* cubic ZnS, uniaxially strained by +0.5% along [110]: PBE density 4.001 g/cm³, mean distance to the nearest neighbour 2.358 Å, shortest distance from S to its first shell of neighbours 2.358 Å, longest distance from S to its first shell of neighbours 2.361 Å, mean transverse strain -0.145 %; vs measured: unstrained ZnS (sphalerite, F-43m): density = 4.088 g/cm³ (at STP)
* FeCoMnNi [Pmmm]: PBEsol density 9.146 g/cm³, mean distance to the nearest neighbour 2.443 Å, lattice constant a 3.453 Å, lattice constant b 3.456 Å, lattice constant c 3.475 Å, mean distance from the Mn site to its 12 nearest neighbours 2.448 Å
* ZnHgSiS4 [I-4, tetragonal]: PBE density 4.284 g/cm³, mean distance to the nearest neighbour 2.242 Å, lattice constant a 5.769 Å, lattice constant c 9.838 Å, mean distance from the S site to its 3 nearest neighbours 2.366 Å
* hcp Ir [P63/mmc]: PBE density 21.89 g/cm³, mean distance to the nearest neighbour 2.735 Å, lattice constant a 2.749 Å, lattice constant c 4.455 Å, mean distance from the Ir site to its 12 nearest neighbours 2.742 Å; vs measured: Ir (fcc, Fm-3m): density = 22.4 g/cm³ (293 K)